Computed values

formula	case	functional	remark	energy difference between the reversed and initial states at fixed dopant positions [meV per formula unit]	spontaneous polarisation along c, taken as half the switched charge [μC cm⁻²]
polar orthorhombic (Pca21) HfO2 with Y on 6.25% of the cation sites and P on 6.25% of the cation sites	stress-free, one quasi-random Hf28Y2P2O64 cell, uniform polarization reversal with oxygen crossing the cation planes, through Pbcm	LDA	not checked against measurements	-1.0	79.6
polar orthorhombic (Pca21) ZrO2 with La on 6.25% of the cation sites and Ta on 6.25% of the cation sites	(001) film at +2% biaxial strain, one quasi-random Zr28La2Ta2O64 cell, uniform polarization reversal through the tetragonal structure	r2SCAN+rVV10	not checked against measurements; the tetragonal structure is distorted	-6.9	42.0
o-HfO₂ (Pca2_1) anion-codoped with N (3.12% of the anion sites) and H (3.12% of the anion sites)	Hf₃₂O₆₀N₂H₂ cell at zero stress, coherent polarization reversal in which polar layers become spacers and vice versa	r2SCAN+rVV10	not checked against measurements	38.4	52.4
Ce-doped polar orthorhombic HfO₂ (Pca2₁) with Ce on 6.25% of cation sites	+3% biaxially strained (001) film, disorder represented by a single Hf₃₀Ce₂O₆₄ SQS, concerted polarization flip along the tetragonal pathway	PBEsol	not checked against measurements; the tetragonal structure is no minimum here, so the path may pass by others	3.0	39.8
polar orthorhombic (Pca21) Hf0.5Zr0.5O2 with Al on 6.25% of the cation sites and H on 3.12% of the anion sites	stress-free, one quasi-random Hf15Zr15Al2O62H2 cell, uniform polarization reversal with the polar and spacer layers swapping roles	PBEsol	not checked against measurements	30.8	46.3
Pca2₁ HfO₂ with La on 9.38% and V on 9.38% of the cation sites	cell relaxed to zero stress, single Hf₂₆La₃V₃O₆₄ SQS, all units switched together via the tetragonal structure	LDA	not checked against measurements; the polar phase is strongly distorted	19.0	41.7
Pca2₁ HfO₂ with Y on 12.5% and Mo on 6.25% of the cation sites	stress-free cell, one SQS of composition Hf₂₆Y₄Mo₂O₆₄, uniform +P to -P reversal, polar ↔ spacer layers	PBEsol	not checked against measurements	7.5	48.2
wurtzite Al0.67Sc0.33N with Mg on 4.17% of the cation sites and Hf on 4.17% of the cation sites	stress-free, one quasi-random Al28Sc16Hf2Mg2N48 cell, uniform polarization reversal through the layered hexagonal structure	PBEsol	not checked against measurements	6.5	100.4